Simulation summary

Q: What does DFT (r2SCAN) give for Al5Pd4Ru [P4/mmm]?
A: The interband ε2 (0.5 eV) is 50, the interband ε2 (0.75 eV) is 34, the interband ε2 (1 eV) is 27, the interband ε2 (1.25 eV) is 19, the interband ε2 (1.5 eV) is 11 and the interband ε2 (2 eV) is 7.3.

Task: estimate the DFT (r2SCAN) result for Nb3Sc2Si4 [P2_1/c].
Answer: interband ε2 (3 eV) 14 and interband ε2 (5 eV) 9.5

Q: What does DFT (r2SCAN) give for Cu2La5Pd5 [C2/m]?
A: The interband ε2 (0.5 eV) is 87, the interband ε2 (0.75 eV) is 46, the interband ε2 (1 eV) is 29, the interband ε2 (1.25 eV) is 23, the interband ε2 (1.5 eV) is 19 and the interband ε2 (2 eV) is 14.

Q: What does DFT (r2SCAN) give for KS2Zr [R-3m]?
A: The interband ε2 (0.5 eV) is 0.01, the interband ε2 (0.75 eV) is 0.14, the interband ε2 (1 eV) is 0.36, the interband ε2 (1.25 eV) is 0.44, the interband ε2 (1.5 eV) is 0.39 and the interband ε2 (2 eV) is 0.35.

Q: What does DFT (r2SCAN) give for In5Mg2Rh [Cmcm]?
A: The interband ε2 (3 eV) is 12 and the interband ε2 (5 eV) is 3.2.

Task: estimate the DFT (r2SCAN) result for LaScPd2Sn2 [P-3m1].
Answer: interband ε2 (0.5 eV) 24, interband ε2 (0.75 eV) 30, interband ε2 (1 eV) 18, interband ε2 (1.25 eV) 13, interband ε2 (1.5 eV) 16 and interband ε2 (2 eV) 12

Task: estimate the DFT (r2SCAN) result for YZnAl2 [Cmcm].
Answer: interband ε2 (3 eV) 23 and interband ε2 (5 eV) 7.0

Task: estimate the DFT (r2SCAN) result for Cu4Au4Zn [I4/mmm].
Answer: interband ε2 (3 eV) 8.1 and interband ε2 (5 eV) 5.0

Task: estimate the DFT (r2SCAN) result for Ca2RhRu3Si4 [P-4m2].
Answer: interband ε2 (0.5 eV) 33, interband ε2 (0.75 eV) 25, interband ε2 (1 eV) 25, interband ε2 (1.25 eV) 26, interband ε2 (1.5 eV) 20 and interband ε2 (2 eV) 15

Task: estimate the DFT (r2SCAN) result for Al3Au4La2Sn [P-4m2].
Answer: interband ε2 (0.5 eV) 49, interband ε2 (0.75 eV) 26, interband ε2 (1 eV) 21, interband ε2 (1.25 eV) 17, interband ε2 (1.5 eV) 17 and interband ε2 (2 eV) 20

Task: estimate the DFT (r2SCAN) result for Au3FePd4 [P4/mmm].
Answer: interband ε2 (0.5 eV) 61, interband ε2 (0.75 eV) 47, interband ε2 (1 eV) 35, interband ε2 (1.25 eV) 32, interband ε2 (1.5 eV) 26 and interband ε2 (2 eV) 17

Q: What does DFT (r2SCAN) give for YScZn2Sn2 [P63/mmc]?
A: The interband ε2 (3 eV) is 15 and the interband ε2 (5 eV) is 9.4.

Q: What does DFT (r2SCAN) give for Zr3AuN [Pm-3m]?
A: The interband ε2 (3 eV) is 12 and the interband ε2 (5 eV) is 7.2.

Task: estimate the DFT (r2SCAN) result for Mg2RhIn [P4/mmm].
Answer: interband ε2 (0.5 eV) 41, interband ε2 (0.75 eV) 55, interband ε2 (1 eV) 45, interband ε2 (1.25 eV) 26, interband ε2 (1.5 eV) 22 and interband ε2 (2 eV) 15

Task: estimate the DFT (r2SCAN) result for C4Ca3Rh [C2/m].
Answer: interband ε2 (0.5 eV) 16, interband ε2 (0.75 eV) 11, interband ε2 (1 eV) 6.3, interband ε2 (1.25 eV) 3.6, interband ε2 (1.5 eV) 4.9 and interband ε2 (2 eV) 5.1

Task: estimate the DFT (r2SCAN) result for AlHf4P [P4/mcc].
Answer: interband ε2 (3 eV) 13 and interband ε2 (5 eV) 8.7

Q: What does DFT (r2SCAN) give for CaGeSn [P3m1]?
A: The interband ε2 (0.5 eV) is 0.63, the interband ε2 (0.75 eV) is 5.0, the interband ε2 (1 eV) is 6.9, the interband ε2 (1.25 eV) is 9.8, the interband ε2 (1.5 eV) is 8.9 and the interband ε2 (2 eV) is 14.

Task: estimate the DFT (r2SCAN) result for InPt4Zr [Cmcm].
Answer: interband ε2 (0.5 eV) 35, interband ε2 (0.75 eV) 29, interband ε2 (1 eV) 25, interband ε2 (1.25 eV) 27, interband ε2 (1.5 eV) 27 and interband ε2 (2 eV) 24

Q: What does DFT (r2SCAN) give for Cu6ScSi2 [P4/mmm]?
A: The interband ε2 (3 eV) is 14 and the interband ε2 (5 eV) is 6.2.

Task: estimate the DFT (r2SCAN) result for AlRh6Zn5 [Cmmm].
Answer: interband ε2 (0.5 eV) 29, interband ε2 (0.75 eV) 16, interband ε2 (1 eV) 13, interband ε2 (1.25 eV) 11, interband ε2 (1.5 eV) 9.4 and interband ε2 (2 eV) 12

Task: estimate the DFT (r2SCAN) result for Sc5ZnGa4 [P4/mmm].
Answer: interband ε2 (3 eV) 16 and interband ε2 (5 eV) 8.5

Q: What does DFT (r2SCAN) give for Pd4Pt3 [C2/m]?
A: The interband ε2 (3 eV) is 11 and the interband ε2 (5 eV) is 4.6.

Q: What does DFT (r2SCAN) give for MnFe2Sn3 [Cmmm]?
A: The interband ε2 (0.5 eV) is 56, the interband ε2 (0.75 eV) is 38, the interband ε2 (1 eV) is 31, the interband ε2 (1.25 eV) is 26, the interband ε2 (1.5 eV) is 21 and the interband ε2 (2 eV) is 18.

Q: What does DFT (r2SCAN) give for Fe2P2Ti [P-3m1]?
A: The interband ε2 (0.5 eV) is 58, the interband ε2 (0.75 eV) is 48, the interband ε2 (1 eV) is 33, the interband ε2 (1.25 eV) is 28, the interband ε2 (1.5 eV) is 22 and the interband ε2 (2 eV) is 18.